DFT results

MgS<sub>2</sub>O<sub>6</sub>F<sub>2</sub> (P-3)
functional: r2SCAN+rVV10 and r2SCAN
band center of the strongest IR absorption: 1280 cm-1
absolute infrared intensity of the most intense band: 2867 km/mol
sum of IR intensities: 5128 km/mol
ω<sub>LO</sub>,max: 1371 cm-1

Ba3MoN4 (Pbca)
functional: r2SCAN
band center of the strongest IR absorption: 704 cm-1
absolute infrared intensity of the most intense band: 1317 km/mol
sum of IR intensities: 8095 km/mol
ω<sub>LO</sub>,max: 861 cm-1